a Si dangling bond (backed by three Si) with N in place of the Si near the interface of SiO2 on Si0.75Ge0.25(001) strained to Si, 0.8 Å into the Si0.75Ge0.25 from interface 2 by HISS (remark: one site in one model; one charge is only metastable; the same calculation in HSE06 missed its lab check) => energy of the 0/-1 transition level relative to the valence-band edge of Si0.75Ge0.25 1.42 eV, energy of the -1/-2 transition level relative to the valence-band edge of Si0.75Ge0.25 1.62 eV
N on Si's site near the interface of pseudomorphic Si0.75Ge0.25 on Si(001), Si side of interface 1, 3.7 Å in, site bound to 4 Si by TASK (remark: one site in one model; the same calculation in HSE06 missed its lab check) => energy of the 0/-1 transition level relative to the valence-band edge of Si0.75Ge0.25 0.53 eV
H at an interstitial site near the interface between HfO2/SiO2 and strained Si0.75Ge0.25(001) (in-plane lattice parameter of Si), d = 1.3 Å from interface 1 (upper Si0.75Ge0.25(001)/a-SiO2 interface) into amorphous SiO2, q = +1: 1 Si neighbours, q = -1: 1 Si neighbours by HSE06 (remark: one site in one model; one charge is only metastable; its rebonding leaves an atom further out short of a bond; not converged with the cell's size; this method missed its lab check) => energy of the +1/-1 transition level relative to the valence-band edge of Si0.75Ge0.25 -0.02 eV, conduction band minimum of Si0.75Ge0.25 minus the (+1/-1) charge transition level 0.93 eV, defect level (+1/-1) above EV of a-SiO2 4.11 eV, thermodynamic transition level (+1/-1), energy below the conduction band minimum of amorphous SiO2 3.36 eV, defect level (+1/-1) above EV of a-HfO2 3.44 eV, thermodynamic transition level (+1/-1), energy below the conduction band minimum of amorphous HfO2 2.12 eV